formula	symmetry	system	experimental value	theory	remark	result
Al8P5As3	Pm	-	-	r2SCAN	-	hole eff. mass (directional harmonic avg.) 0.346 m_0; E − E(Amm2 order, 38% unlike pairs) -0.260 meV/atom
TiZrCr	Imma, no. 74	-	-	MACE-MPA-0 (machine-learned potential)	-	VRH shear modulus G 36.46 GPa; polycrystalline Young's modulus (Hill) 99.61 GPa; Poisson's ratio (Hill) 0.366; polycrystalline longitudinal sound velocity 5.277 km s⁻¹; transverse wave speed c$_{T}$ in a polycrystalline solid 2.427 km s⁻¹; elastic-constant Debye temperature T$_{D}$ 316.1 K
Cu$_{6}$AuSn	P$\bar{6}$m2, no. 187	-	-	HISS	-	volume per atom 13.8 Å^3/atom
C$_{7}$H$_{8}$O$_{2}$Te	P$\bar{1}$, no. 2	+0.75% uniaxial deformation along [010]	-	HSE06+D3	-	computed band gap 3.01 eV
NiAg5In4	C2/m	-	-	r2SCAN	-	electronic density of states near the Fermi level (within about 0.2 eV) 0.409 states/eV per atom
CoPSe$_{4}$	C2/m, no. 12	-	-	rev-vdW-DF2	-	computed band gap 0.00 eV
Al$_{3}$AuO$_{6}$	P$\bar{1}$, no. 2	at a pressure of 2 GPa	-	HSE06	-	threshold energy for strong absorption (10 per micrometer) 3.976 eV; optical reflectance for 589 nm light 11.90 %; refractive index at a wavelength of 589 nm 2.053; 589 nm extinction coefficient 0.000; refractive index at a wavelength of 193 nm 1.929; 193 nm extinction coefficient 0.631
Ca2NiGe2	C2/m	-	-	PBEsol	-	E$_{form}$ -0.63 eV atom⁻¹
Pd$_{2}$CuSn$_{4}$	R$\bar{3}$m, no. 166	+1% isotropic strain within the (11$\bar{2}$0) plane	-	PBEsol	-	electronic density of states near the Fermi level (within about 0.2 eV) 0.376 states/eV per atom; energy relative to the unstrained structure 1.485 meV/atom; mean biaxial stress (tension positive) 1.117 GPa
IrCo$_{6}$Ti$_{5}$	Cmmm, no. 65	-	-	SevenNet-l3i5 (machine-learned potential)	-	E$_{form}$ -0.41 eV atom⁻¹
ordered AlP$_{0.5}$As$_{0.5}$	P$\bar{4}$m2, no. 115	-	-	PBEsol	without LO-TO splitting	highest phonon wavenumber at q = 0 (without LO–TO splitting) 413 1/cm
copper(I) ferrite	C2/m, no. 12	-	CuFeO2 (delafossite, R-3m): band gap = 1.5 eV	vdW-DF-cx	-	computed band gap 0.00 eV